DFT results

finite-field PBEsol predicts that those unreacted Ge-H bonds that were held in place (7 per cell) around the step Ge-H* + SiMe3(NMe2) → Ge-SiMe3* + HNMe2 on Ge(100)-(2×1), with one H on each dimer atom (1.3 nm² cell) (remark: not checked against measurements; the product may have lower forms; each bond is taken as a local mode) has a summed IR stretch intensity (after the step, E ⊥ surface) of 146 km/mol.

finite-field PBEsol predicts that those unreacted Si-H bonds that were held in place (2 per cell) around the step Si-H* + Ru(EtCp)(dmpd) → Si-Ru(EtCp)* + Hdmpd (dmpd = 2,4-dimethylpentadienyl) on H-terminated Si(100)-(2×1) (one H per dimer atom) (cell covering 1.2 square nanometres) (remark: not checked against measurements; the product may have lower forms; each bond is taken as a local mode) has a summed IR stretch intensity (after the step, E ⊥ surface) of 16 km/mol.